First-principles data

Calculations on Cs3ReCl8 in P63mc with r2SCAN+rVV10 yield a quadrupole coupling size (Re) of 951 MHz and a highest NQR line (Re) of 285 MHz. With r2SCAN meta-GGA, we obtain for CaMg₂Zn₂Ga₂ in #166 a quadrupole coupling size (Mg) of 0.382 MHz, a highest NQR line (Mg) of 0.115 MHz, a field gradient Vzz (Zn) of 8.05 ×10²¹ V/m², a field gradient's asymmetry (Zn) of 0.00, a quadrupole coupling size (Zn) of 23.7 MHz and a highest NQR line (Zn) of 7.12 MHz. Calculations on Ca2LaAg6 in P6/mmm with r2SCAN meta-GGA yield a quadrupole coupling size (La) of 15.5 MHz, a highest NQR line (La) of 3.31 MHz, a field gradient Vzz (Ag) of 8.63 ×10²¹ V/m² and a field gradient's asymmetry (Ag) of 0.01. With r2SCAN meta-GGA, we obtain for Rb₂K₄Zn₂O₅ in #12 a quadrupole coupling size (Zn) of 60.7 MHz and a highest NQR line (Zn) of 18.0 MHz. Calculations on Mn₂IrGe in #123 with r2SCAN meta-GGA yield a quadrupole coupling size (Ge) of 11.7 MHz and a highest NQR line (Ge) of 1.96 MHz. Calculations on Ba₂Zn₃Al₂ in #12 with r2SCAN meta-GGA yield a quadrupole coupling size (Al) of 5.47 MHz and a highest NQR line (Al) of 1.61 MHz. Calculations on scheelite-type strontium chromate with r2SCAN meta-GGA yield a quadrupole coupling size (Cr) of 6.80 MHz, a highest NQR line (Cr) of 3.40 MHz, a field gradient Vzz (O) of 3.84 ×10²¹ V/m², a field gradient's asymmetry (O) of 0.24, a quadrupole coupling size (O) of 2.38 MHz and a highest NQR line (O) of 0.705 MHz. With r2SCAN+rVV10, we obtain for Zr3Bi2Sb in Cmcm a quadrupole coupling size (Sb) of 22.1 MHz and a highest NQR line (Sb) of 6.43 MHz. With r2SCAN+rVV10, we obtain for CsCu2ICl2 in P21/m a quadrupole coupling size (Cu) of 14.8 MHz, a highest NQR line (Cu) of 7.94 MHz, a field gradient Vzz (I) of 25.6 ×10²¹ V/m², a field gradient's asymmetry (I) of 0.53, a quadrupole coupling size (I) of 426 MHz and a highest NQR line (I) of 122 MHz. Calculations on La₂Pd₄InAs₃ in #115 with r2SCAN meta-GGA yield a quadrupole coupling size (In) of 268 MHz and a highest NQR line (In) of 44.6 MHz. With r2SCAN meta-GGA, we obtain for Zr₂Co₂Pd in #127 a quadrupole coupling size (Co) of 43.0 MHz, a highest NQR line (Co) of 9.10 MHz, a field gradient Vzz (Pd) of 9.53 ×10²¹ V/m², a field gradient's asymmetry (Pd) of 0.00, a quadrupole coupling size (Pd) of 152 MHz and a highest NQR line (Pd) of 45.6 MHz. Calculations on VPt₈Zn₂ in #12 with r2SCAN meta-GGA yield a quadrupole coupling size (Zn) of 6.57 MHz and a highest NQR line (Zn) of 1.90 MHz. Calculations on Sc₃Zr₃TaN₈ in #166 with r2SCAN meta-GGA yield a quadrupole coupling size (Zr) of 7.90 MHz, a highest NQR line (Zr) of 2.11 MHz, a field gradient Vzz (Ta) of -1.19 ×10²¹ V/m², a field gradient's asymmetry (Ta) of 0.00, a quadrupole coupling size (Ta) of 91.5 MHz and a highest NQR line (Ta) of 19.6 MHz. Calculations on ordered LaHf₀.₅Zr₀.₅Pt in #72 with r2SCAN meta-GGA yield a quadrupole coupling size (Hf) of 930 MHz, a highest NQR line (Hf) of 199 MHz, a field gradient Vzz (Zr) of 5.61 ×10²¹ V/m², a field gradient's asymmetry (Zr) of 0.14, a quadrupole coupling size (Zr) of 23.9 MHz and a highest NQR line (Zr) of 7.14 MHz. With r2SCAN meta-GGA, we obtain for Ca₂IrAuN in #123 a quadrupole coupling size (N) of 1.81 MHz and a highest NQR line (N) of 1.36 MHz. With r2SCAN meta-GGA, we obtain for K2LiAsO4 in C2/m a quadrupole coupling size (As) of 8.27 MHz and a highest NQR line (As) of 4.15 MHz.